{"formula": "amorphous Si3N4 with 4.3 NH2 and 4.3 NH per nm², carrying the product of Ru(tmm)(CO)3 → Ru(tmm)(CO)2* + CO", "case": "reaction Ru(tmm)(CO)2* + H2 → Ru(tmm)(CO)2(H2) (which leaves the surface), 1.16 nm² cell, gas at 10 Pa", "xc": "transition-state theory on optB88-vdW//r2SCAN+rVV10", "remark": "not checked against measurements; its edge-sharing tetrahedra may be unusually reactive; one patch of a glass that a learned potential made; the slab has a lower form", "Arrhenius activation energy of desorption of the gaseous product (250 °C) [eV]": 0.70, "log10 of the rate constant of desorption of the gaseous product in s⁻¹ (250 °C)": 11.0}
{"formula": "amorphous SiO₂ with 4.1×10¹⁴ OH/cm²", "case": "reaction C5H9O2* + H* → tBuCOOH at a full inhibitor layer of pivalic acid (bound by tBuCOOH + OH* → C5H9O2* + H2O; 2.8 per nm²), 1.45 nm² cell", "xc": "transition-state theory on HSE06-D3(BJ)//r2SCAN+rVV10", "remark": "r2SCAN+rVV10 missed its lab check on layers' densities and losses; one patch of a glass that a learned potential made; the slab has a lower form; with estimated vibrations", "Arrhenius activation energy of desorption of the gaseous product (250 °C) [eV]": 0.72, "log10 of the rate constant of desorption of the gaseous product in s⁻¹ (250 °C)": 9.9}